Q: What does DFT-PBE give for orthorhombic Sn3SSe2 (#71)?
A: The E_f is -0.42 eV per atom.

Task: estimate the DFT (LDA) result for PbVO2Se (P4/mmm).
Answer: E_f -1.36 eV per atom

Task: estimate the rSCAN result for monoclinic HgZn5S6 (#6) (remark: doubtful: it includes the strain energy of another functional's geometry).
Answer: E_f -0.84 eV per atom

Q: What does PET-OMat-S (machine-learned potential) give for Si6Ge5Sn (P3m1)?
A: The E_f is 0.06 eV per atom.

Task: estimate the rVV10 result for monoclinic Pb4NF4Cl (#8).
Answer: E_f -1.48 eV per atom

Q: What does MACE-MPA-0 (machine-learned potential) give for Y4AgHg2Ga (R-3m)?
A: The E_f is -0.49 eV per atom.

Task: estimate the DFT-PBEsol result for Pb3Si5 (C222).
Answer: E_f 0.28 eV per atom

Q: What does DFT-PBEsol give for monoclinic W2TiRuO8 (#8)?
A: The E_f is -2.01 eV per atom.

Task: estimate the MACE-MPA-0 (machine-learned potential) result for tetragonal FeCo2MnNi4 (#115).
Answer: E_f -0.06 eV per atom

Task: estimate the DFT (r2SCAN) result for monoclinic Hf2Mo2S3Te5 (#6) (remark: doubtful: it includes the strain energy of another functional's geometry).
Answer: E_f -0.72 eV per atom

Q: What does DFT-PBEsol give for orthorhombic CSi2O6 (#21)?
A: The E_f is -2.09 eV per atom.

Q: What does DFT-PBE give for hexagonal ZnPbSi (#194)?
A: The E_f is 0.49 eV per atom.